| compound | space group | measured | method | bulk modulus [GPa] |
|---|---|---|---|---|
| rutile zinc difluoride | P42/mnm, no. 136 | bulk modulus 109.57 GPa (rutile, 298 K, isothermal, Hill average of single-crystal constants, ultrasonic pulse) | DFT-PBEsol | 113 |